First-principles data

Task: estimate the r2SCAN+rVV10 result for NpSnBr5 in P21/m.
Answer: Js 0.21 T

Task: estimate the r2SCAN+U result for K2BaUI8 in P2/m.
Answer: Js 0.038 T

Task: estimate the r2SCAN meta-GGA result for CoNi4Cu5 in C2/m.
Answer: Js 0.40 T and spin polarisation P(EF) -54 %

Q: What does r2SCAN meta-GGA give for Fe3Te4 in R-3?
A: The Js is 0.51 T and the spin polarisation P(EF) is 43 %.

Q: What does r2SCAN meta-GGA give for HfZr3V8 in R3m?
A: The Js is 0.19 T and the spin polarisation P(EF) is -23 %.

Q: What does r2SCAN+rVV10 give for KCu6Cl12 in R-3?
A: The Js is 0.14 T and the spin polarisation P(EF) is -100 %.

Task: estimate the r2SCAN+U result for AcZnPuO6 in P312.
Answer: Js 0.086 T

Q: What does r2SCAN+rVV10 give for FeInUSe3 in Cmcm?
A: The Js is 0.076 T and the spin polarisation P(EF) is -100 %.

Q: What does r2SCAN meta-GGA give for LaCeHgO2 in I4mm?
A: The Js is 0.14 T and the spin polarisation P(EF) is 38 %.

Task: estimate the r2SCAN meta-GGA result for YScZr2Sb2 in I4mm.
Answer: Js 0.053 T and spin polarisation P(EF) -18 %

Q: What does r2SCAN meta-GGA give for CoNi2 in C2/m?
A: The Js is 1.22 T and the spin polarisation P(EF) is -72 %.

Q: What does r2SCAN+U+rVV10 give for PaVCl6 in C2/m?
A: The Js is 0.22 T.

Task: estimate the r2SCAN meta-GGA result for Ba5NiAu in C2/c.
Answer: Js 0.022 T and spin polarisation P(EF) -2 %

Task: estimate the r2SCAN+rVV10 result for Y2Sb in P4/nmm.
Answer: Js 0.036 T and spin polarisation P(EF) 21 %

Q: What does r2SCAN meta-GGA give for K2TcF6 in P42/mnm?
A: The Js is 0.21 T.

Q: What does r2SCAN meta-GGA give for CuGa2SeS3 in P1?
A: The Js is 0.074 T and the spin polarisation P(EF) is -67 %.